alpha-Zn3V2O8, gap: HSE06 | the Bethe-Salpeter equation (on r²SCAN's bands, from HSE06's gap) | excitation energy of the lowest bright exciton (using the HSE06 band gap) 3.64 eV
Ba2BiNbO6 (space group R-3), gap: HSE06 | the Bethe-Salpeter equation (on r²SCAN's bands, from HSE06's gap) | excitation energy of the lowest bright exciton (using the HSE06 band gap) 3.02 eV
SbB3O6 (space group C2), gap: HSE06 | the Bethe-Salpeter equation (on r²SCAN's bands, from HSE06's gap) | excitation energy of the lowest bright exciton (using the HSE06 band gap) 4.81 eV
alpha-quartz GeO2 (space group P3121), gap: HSE06 | the Bethe-Salpeter equation (on r²SCAN's bands, from HSE06's gap) | excitation energy of the lowest bright exciton (using the HSE06 band gap) 4.82 eV